Simulation summary

compound, space group, system, method, remark, result, experiment
As2B3Sb, I-4m2, [001]–[110] shear strain: +2.25%, HSE03, -, computed minimum direct band gap 1.331 eV, -
AgGeSeF, P4/nmm, -, GGA-PBEsol, doubtful, electron effective mass 0.60 m0, -
Pt2RuSc3, P4/mmm, -, PBEsol+DMFT, -, highest long-lived on-site d-electron moment in the paramagnetic (PM) phase 0.000 Bohr magnetons; largest instantaneous d-shell moment m_inst 1.434 Bohr magnetons; mass enhancement m*/m 1.016, -
WTlOI2Br2, C2/m, -, HSE, -, computed E_gap 0.00 eV, -
alpha-AlF3, R-3c, -, r²SCAN+D3(BJ)-ATM, -, static k value 4.8, static permittivity 6
Br4ClITi2, Pm, -, HSE06+D3(BJ), -, formation energy -1.58 eV per atom, -
HfPtSr, P4/nmm, -, SevenNet-l3i5 (machine-learned potential), -, formation energy -0.70 eV per atom, -
YZr2Cu, P4mm, -, MACE-MPA-0 (machine-learned potential), -, shear modulus (VRH average) 35.56 GPa; Hill Young's modulus EH 91.18 GPa; C11 126.6 GPa; C12 33.91 GPa; C13 52.03 GPa; C33 99.38 GPa, -
I3Sc, R-3, biaxially strained by +3% in the (0001) plane, DFT-LDA, -, mean atomic volume 36.4 A^3/atom, -
Na2P2Th, P-3m1, [0001] axis strained uniaxially by +4.5%, r²SCAN+SOC, -, strain energy 7.386 meV per atom; uniaxial stress (tension positive) 1.978 GPa, -
BaSnZnSb2, Cmc21, at 1 GPa, AM05, -, computed E_gap 0.00 eV, -
PRbZn, P4/nmm, -, rSCAN, -, computed E_gap 0.45 eV, -
Si6CSn5, C2, -, r²SCAN, -, mean atomic volume 23.4 A^3/atom, -
C6HfSi5, R3, "under biaxial strain of +3% in the (0001) plane, other dimensions fixed", r²SCAN+D3(BJ), -, computed minimum direct band gap 2.506 eV, -
Zn2PtAg, P4/mmm, -, GGA-PBEsol, -, C33 162.8 GPa; C44 60.03 GPa; directionally averaged bare plasma frequency 7.227 eV; Drude plasma frequency for light polarized in the basal plane 6.555 eV; intraband plasma frequency ωp (E ∥ c) 8.411 eV; mean ρ0 × λ over crystal directions 11.72 10⁻¹⁶ Ω m², -
wurtzite OZn, -, biaxially strained by -2.25% in the (10-10) plane, Tersoff (force field), -, strain energy 6.068 meV per atom; mean in-plane stress σ∥ (positive = tensile) -3.263 GPa, -
Al5GaN6, P3m1, -, PET-OMat-S (machine-learned potential), -, "direction-averaged lattice contribution to the thermal conductivity at 300 K 115.1 W/m·K; lattice thermal conductivity κ⊥ (normal to c) at 300 K 141.0 W/m·K; phonon thermal conductivity along the c-axis at 300 K 63.31 W/m·K; isotopically pure lattice thermal conductivity κ_pure at 300 K, averaged over x, y and z 118.7 W/m·K", -
YMn2GeSi, I4mm, -, r²SCAN, doubtful: it includes the strain energy of another functional's geometry, formation energy -0.57 eV per atom, -
Ca4ClIN2, R-3m, biaxially strained by +1.2% in the (11-20) plane, SevenNet-l3i5 (machine-learned potential), -, lowest ω_opt(Γ) (< 0 if imaginary) 50.11 cm^-1, -
ordered BiSe0.5S0.5, R3m, -, MACE-MPA-0 (machine-learned potential), -, mean atomic volume 26.8 A^3/atom, -
ordered BaSe0.75Te0.25, Pmmm, -, MGGAC, doubtful, electron effective mass 0.42 m0, -
CdSc4Sn4Zn3, Imm2, -, GGA-PBEsol, -, density 6.695 g cm⁻³; average nearest-neighbor distance 2.785 Å; lattice parameter along the a axis 4.605 Å; b lattice parameter 12.89 Å; lattice parameter c 8.048 Å; average distance between Zn and its 3 nearest neighbours 2.652 Å, -
Ge2HfPt2, I4/mmm, -, GGA-PBEsol, -, density of electronic states g(E) within roughly 0.2 eV on either side of the Fermi level 0.524 states/eV per atom, -
TiW3, Ama2, in the unit cell of W3Mo, TPSS, doubtful, density of electronic states g(E) within roughly 0.2 eV on either side of the Fermi level 0.909 states/eV per atom, -